DFT results

crystal	symmetry	case	method	remark	result
wurtzite AlN	P63mc	Be on Al's site next to a vacancy of N, net spin 1 μB at charge +1 and 0 μB at charge 0	DD-r²SCAN	such values missed their lab check	vertical optical emission energy, conduction band to defect, charge +1 before capture 3.06 eV; vertical photoionisation energy for electron release from charge state 0 5.45 eV; E_em^vert (h⁺ capture, initial q = 0) 1.20 eV; vertical hole photoionization energy of the defect in charge state +1 3.58 eV
amorphous Ga-Zn-O with Ga:Zn = 1:1	-	O atom (bonded to 1 Ga and 2 Zn at 1.79 to 1.99 Å), defect-free, quenched sample 4	LAK on r²SCAN geometries	such values missed their lab check; a learned potential made the glass; the sign means little, as η is near 1	nuclear quadrupole coupling constant C_Q of ¹⁷O 4.87 MHz
polar orthorhombic (Pca21) ZrO2 with Ti on 12.5% of the cation sites	-	(001) film at +2% biaxial strain, one quasi-random Zr28Ti4O64 cell, uniform polarization reversal with the polar and spacer layers swapping roles	r²SCAN+rVV10	-	transition-state volume per cation 34.47 Å^3; theoretical band-gap energy (at the transition state) 3.46 eV
amorphous Ga-Zn-O with Ga:Zn = 2:1	-	O atom (bonded to 2 Ga and 1 Zn; 2.63 Å from the defect) at an O vacancy (charge +2; the missing O was bonded to 2 Ga and 1 Zn; nearest metals Ga at 1.9 Å, Ga at 2.1 Å, Zn at 2.5 Å, Ga at 3.4 Å and Ga at 3.5 Å)	LAK on r²SCAN geometries	such values missed their lab check; a learned potential made the glass	nuclear quadrupole coupling constant C_Q of ¹⁷O 4.69 MHz
Ti2AlN	P6_3/mmc	substitutional Hf impurity at the Ti site	r²SCAN	not checked against measurements	solution energy of Hf relative to bulk Hf and bulk Ti 0.49 eV
GaN	-	complex of interstitial F and a substitutional Zn impurity at the Ga site, charge -1, spin 1/2, about Cs symmetry, nucleus: Ga with 4 N at 1.94 to 1.96 Å, 1.94 Å from the atom with the most spin, mean of 2 alike	PBEsol on HSE06 geometries	-	C_Q(⁶⁹Ga) 17.3 MHz; Voronoi spin population of the atom -0.005 electrons
migration of atomic boron into the Ru(10-15) stepped surface	-	1.0 B atoms/nm², from its most stable site on the surface to that up to 2.15 Å deep	r²SCAN+rVV10 + harmonic transition-state theory on rescaled rev-vdW-DF2 geometries and vibrations	not checked against measurements; the highest saddle may be that of a move along the surface; the saddle leads to a state with a displaced host atom	log10 k (k in s⁻¹) at 200 °C -6.1; log10 k (k in s⁻¹) at 300 °C -2.7; log10 k (k in s⁻¹) at 400 °C -0.4
vanadium on Zr's site in free-standing monolayer ZrNCl (β)	-	-	dielectric-dependent range-separated hybrid r²SCAN	such values missed their lab check	transition level ε(+/0) measured from the VBM 2.02 eV; transition level ε(+/0) measured down from the CBM 1.86 eV; Fermi-level position of the +1/0 charge-state transition, with the vacuum level as zero -5.95 eV; transition level ε(0/-) measured from the VBM 2.57 eV; transition level ε(0/-) measured down from the CBM 1.31 eV; Fermi-level position of the 0/-1 charge-state transition, with the vacuum level as zero -5.40 eV
the reaction Ir(EtCp)(cod)* → Ir(cyclo[C(CHCH3)CHCHCHCH])(cod)* + H* on Ir(111) precovered with 5.6 CO per nm²	-	1.61 nm² cell, cod: 1,5-cyclooctadiene	harmonic transition-state theory on RPBE//rev-vdW-DF2	the barrier may be too high, as the path starts above the reactants' lowest state; only an estimate, as no saddle converged; may be too fast, as any rise to the separated fragments isn't counted; the reactant is unbound in this method, so this means little	log10 of the rate constant of the forward reaction in s⁻¹ at 200 °C 1.0; log10 of the rate constant of the forward reaction in s⁻¹ at 300 °C 3.1; log10 of the rate constant of the forward reaction in s⁻¹ at 400 °C 4.6
otherwise H-terminated Si(110)	-	band of the twist of GeH2 bonded to Ge and Si (one mode per cell) at the reacting site after the step Ge2H6(g) → Ge2H5* + H* (at two bonded surface atoms (bare Si and bare Si)), 1.3 nm² cell	PBEsol	the product may have lower forms	ω_harm 611 1/cm
CF3C(O)2CC(CF3)O on Rh(100)	-	-	rev-vdW-DF2	-	d(O_ads–Rh_surf), shortest 2.02 Å; d(C_ads–Rh_surf), shortest 2.02 Å; maximum O-C bond length within the adsorbate 1.49 Å; d_max(C-C) within the adsorbate 1.56 Å; maximum C-F bond length within the adsorbate 1.36 Å
amorphous SiO2 sandwiched between Mo(110) electrodes with 1.8 additional O atoms/nm²	-	Si atom (bonded to 4 O at 1.57 to 1.67 Å; 3.0 Å from the defect's centre; 4.5 Å into the amorphous SiO2 from the electrode's outer plane) at Mg on Si's site (3.2 Å into the amorphous SiO2 from the electrode's outer plane) in a stack	r²SCAN ΔSCF	atoms' shifts narrowly missed their lab check; one small model of the interface; the stack has a lower, rebuilt form; includes a wider rearrangement of the stack; the oxide's binding energies are probably too high	Si 2p BE (vs. E_F, calibrated to one measured line) 103.15 eV
α-cristobalite SiO2(101) surface with 4.9 single silanol groups per nm²	-	Sb atom (in C6H18Cl2GeSbSi2; bonded to Ge and 2 Si) of the adsorbed product of the step O-GeCl3* + Sb(SiMe3)3 → O-GeCl2(Sb(SiMe3)2)* + SiMe3Cl (earlier: GeCl4 binds at O-H and loses Cl as HCl), coverage 0.61 per nm²	r²SCAN ΔSCF on r²SCAN+rVV10 geometries	not checked against measurements; the product may have lower forms	initial-state part of the Sb 3d5/2 shift (relative to Sb bonded to 3 Si in gaseous Sb(SiMe3)3) 1.55 eV
unsupported 6-cation-layer ZrO2 (-111) slab cleaved from the monoclinic P21/c phase	-	bare, doped with 2 In for Zr and 1 O vacancy per 44 Å² cell, dopants in the middle layers	r²SCAN+rVV10	not checked against measurements; the k-mesh can miss a band edge	ionization energy of the surface with the higher vacuum level 6.84 eV; ionisation energy on the lower-vacuum-level side 6.72 eV; electron affinity E_ea of the termination with the higher vacuum energy 3.53 eV; lower-vacuum-level-side electron affinity 3.41 eV; theoretical band-gap energy (counting any surface states) 3.31 eV
zircon (ZrSiO4)	-	complex of interstitial H and a substitutional P impurity at the Si site, charge 0, Cs symmetry, local vibrational mode: the highest of 5, mainly a stretch of P-H	PBEsol at r²SCAN's lattice	rough, as the stretch pulls hard on its neighbours	harmonic vibrational wavenumber 2481 1/cm
CaMgSi2O6 in non-crystalline form	-	one H2O molecule, at one cell's bottleneck, in a ring of 4 Ca, 1 Si and 5 O atoms, centred 1.83 Å from the nearest atom of the undisturbed glass, closest contact H to O 1.47 Å	transition-state theory on r²SCAN+rVV10	not checked against measurements; a learned potential made the glass; bonds of the glass change; may hold only below about 10^-7 Pa; for the intact gas, which may also react with the glass; uncertain by an order of magnitude or more; a real film may be far more permeable	log10 of that cell's dilute-gas permeability in mol/(m s Pa) at 25 °C -22.1